Task: estimate the PET-OMat-S+D3(BJ) (machine-learned potential) result for Sc substituting for Zn (site 2 of 3) in 6H-ZnS (P63mc) (1 in 18).
Answer: substitutional energy -1.26 eV

Task: estimate the r²SCAN result for Fe3Co4Ge2 (P-3m1).
Answer: D(E) averaged from about 0.4 eV below to about 0.4 eV above E_F 0.384 states/eV per atom, DOS spin polarization near E_F -19.32 % and maximum atom-resolved spin moment 3.092 Bohr magnetons

Task: estimate the r2SCAN+SOC result for the (100) surface of Cu2GeSTe2 (Imm2) (6.2 Å film) (remark: doubtful: so small a gap may close between the k-points).
Answer: theoretical band-gap energy 0.03 eV

Task: estimate the r²SCAN result for F substituting for O in Cs2Rb2OBr2 (I4/mmm) (1 in 5).
Answer: substitutional energy -1.81 eV

Q: What does r²SCAN give for the point defect V_Nb^{0} in In1 Nb2 (I4/mmm, No. 139) (cell size N_atoms = 27)?
A: The maximum displacement of a host atom from its unrelaxed position is 0.127 angstrom.

Q: What does HISS give for Au1 Bi1 Ni1 Sn1(11-20) surface (P3m1, No. 156) (t_film = 8.4 Å)?
A: The E_vac − E_F is 4.63 eV.

Q: What does PBEsol give for Fe3 Mn1 Ni3 Pt1(110) surface (P4mm, No. 99) (t_film = 5.5 Å)?
A: The D(E) averaged from about 0.2 eV below to about 0.2 eV above E_F is 0.915 states/eV per atom, the DOS spin polarization near E_F is -48.71 % and the maximum atom-resolved spin moment is 3.830 Bohr magnetons.

Q: What does vdW-DF3-opt1 give for Se4 V3 (P6_3/m, No. 176) (remark: doubtful: it includes the strain energy of another functional's geometry)?
A: The ΔH_f is -0.76 eV per atom.

Q: What does r²SCAN give for In1 Mg2 N1 (R-3m, No. 166)?
A: The a-axis lattice constant is 3.219 angstrom, the unit cell dimension c is 22.66 angstrom, the theoretical density is 4.347 g/cm^3, the average nearest-neighbour interatomic distance is 2.396 angstrom and the shortest interatomic distance d_min is 2.122 angstrom.

Task: estimate the HISS result for Cu1 Hg1 I1 S1(010) surface (Pna2_1, No. 33) (t_film = 8.3 Å).
Answer: CBM depth below vacuum 3.83 eV

Q: What does LAK give for the point defect Pd_Pt (site 1 of 2) in Au3 Pt4 (R-3m, No. 166) (6.25% Pd substitution)?
A: The D(E) averaged from about 0.4 eV below to about 0.4 eV above E_F is 0.904 states/eV per atom.

Q: What does r²SCAN give for Hg1 Se4 Te1 Zn4 (Cm, No. 8)?
A: The V/N is 24.9 Å3/atom.

Task: estimate the HSE06 result for a neutral Nb vacancy in NbAu2Zn3 (P4/mmm) (24-atom cell, from the pure elements) (remark: doubtful: it includes the strain energy of another functional's geometry).
Answer: formation enthalpy 2.02 eV

Q: What does LDA give for Cr1 Ge1(10-10) surface (P6/mmm, No. 191) (t_film = 18.6 Å) (remark: doubtful: it includes the strain energy of another functional's geometry)?
A: The surface energy γ is 2.11 J/m².

Q: What does r²SCAN give for Ni1 V1(110) surface (P4/mmm, No. 123) (t_film = 8.8 Å)?
A: The surface energy γ is 2.93 J/m².

Task: estimate the LDA result for the point defect Mg_La^{0} in Ag4 Ca1 La1 Mg2 (R-3m, No. 166) (cell size N_atoms = 32).
Answer: D(E) averaged from about 0.4 eV below to about 0.4 eV above E_F 0.525 states/eV per atom

Task: estimate the r²SCAN result for the point defect Hg_Zn in Fe1 O3 Zn1 (R-3, No. 148) (substitution level 1/8).
Answer: M_tot per cell 31.97 Bohr magnetons

Task: estimate the optB86b-vdW result for Ag6 As2 Sr1 (P4/mmm, No. 123).
Answer: D(E) averaged from about 0.4 eV below to about 0.4 eV above E_F 0.320 states/eV per atom

Task: estimate the HSE06 result for SrCaCu2F8 (I-4) (remark: doubtful).
Answer: theoretical maximum gap around the Fermi energy 5.080 eV

Q: What does HSE06 give for TaMoGe2Si2 (Amm2)?
A: The theoretical band-gap energy is 0.00 eV.

Task: estimate the r2SCAN+rVV10 result for Ca2 Mn2 O8 V1 (C2, No. 5).
Answer: maximum atom-resolved spin moment 2.689 Bohr magnetons

Task: estimate the r²SCAN result for ordered Ta0.5Nb1.5C(100) surface (Pmn2_1, No. 31) (t_film = 9.2 Å).
Answer: surface energy γ 3.33 J/m²

Task: estimate the optB86b-vdW result for the point defect Ru_Si^{0} in Ge1 Ru3 Si2 (P4/mmm, No. 123) (cell size N_atoms = 24).
Answer: D(E) averaged from about 0.4 eV below to about 0.4 eV above E_F 0.347 states/eV per atom

Task: estimate the PET-OMAD-S (machine-learned potential) result for the point defect Cl_Se (site 1 of 4) in 4H(a)-TaSe2 (substitution level 1/24) (remark: doubtful: it includes the strain energy of another functional's geometry).
Answer: substitutional energy -0.75 eV